Task: estimate the DFT-r2SCAN result for Mo4VTa3 (P4/mmm, no. 123).
Answer: number of electrons in occupied 5d states per Ta atom 3.9, EF-referenced center of mass of the occupied Ta 5d partial DOS -2.11 eV, number of electrons in occupied 3d states per V atom 3.8, EF-referenced center of mass of the occupied V 3d partial DOS -1.43 eV, number of electrons in occupied 4d states per Mo atom 5.3 and EF-referenced center of mass of the occupied Mo 4d partial DOS -2.00 eV

Task: estimate the r2SCAN+U+rVV10 result for CoTl2Br4 (P21/m, no. 11).
Answer: number of electrons in occupied 6s states per Tl atom 2.0, barycentre of the filled part of the Tl 6s band referenced to the valence band edge Ev -3.45 eV, number of electrons in occupied 6p states per Tl atom 0.8, number of electrons in occupied 3d states per Co atom 7.3, barycentre of the filled part of the Co 3d band referenced to the valence band edge Ev -3.30 eV and number of electrons in occupied 4p states per Br atom 5.4

Task: estimate the DFT-r2SCAN result for YBi12O20 (I23).
Answer: number of electrons in occupied 4d states per Y atom 1.2, EF-referenced center of mass of the occupied Y 4d partial DOS -2.64 eV, number of electrons in occupied 6s states per Bi atom 1.7, EF-referenced center of mass of the occupied Bi 6s partial DOS -8.16 eV, number of electrons in occupied 6p states per Bi atom 1.4 and EF-referenced center of mass of the occupied Bi 6p partial DOS -3.39 eV

Task: estimate the DFT-r2SCAN result for GaTiRu2 (P4/mmm, no. 123).
Answer: number of electrons in occupied 4p states per Ga atom 2.3 and EF-referenced center of mass of the occupied Ga 4p partial DOS -3.40 eV

Q: What does DFT-r2SCAN give for Cu2Y5Sb (I4/mcm, no. 140)?
A: The number of electrons in occupied 4d states per Y atom is 2.1, the EF-referenced center of mass of the occupied Y 4d partial DOS is -1.57 eV, the number of electrons in occupied 3d states per Cu atom is 9.7, the EF-referenced center of mass of the occupied Cu 3d partial DOS is -3.20 eV, the number of electrons in occupied 5s states per Sb atom is 1.5 and the EF-referenced center of mass of the occupied Sb 5s partial DOS is -9.84 eV.

Q: What does DFT-r2SCAN give for Al2Ga5Zn2 (P-1, no. 2)?
A: The number of electrons in occupied 3p states per Al atom is 2.2 and the EF-referenced center of mass of the occupied Al 3p partial DOS is -4.61 eV.

Task: estimate the r2SCAN+rVV10 result for C28H20N4O10 (P-1, no. 2).
Answer: number of electrons in occupied 2p states per C atom 2.6, barycentre of the filled part of the C 2p band referenced to the valence band edge Ev -5.45 eV, number of electrons in occupied 1s states per H atom 0.6, barycentre of the filled part of the H 1s band referenced to the valence band edge Ev -5.95 eV, number of electrons in occupied 2p states per O atom 4.3 and barycentre of the filled part of the O 2p band referenced to the valence band edge Ev -4.31 eV

Q: What does r2SCAN+U give for LaY3Cr4O12 (Pm)?
A: The number of electrons in occupied 5d states per La atom is 1.2, the barycentre of the filled part of the La 5d band referenced to the valence band edge Ev is -3.74 eV, the number of electrons in occupied 4f states per La atom is 0.2, the barycentre of the filled part of the La 4f band referenced to the valence band edge Ev is -2.61 eV, the number of electrons in occupied 4d states per Y atom is 1.2 and the barycentre of the filled part of the Y 4d band referenced to the valence band edge Ev is -3.69 eV.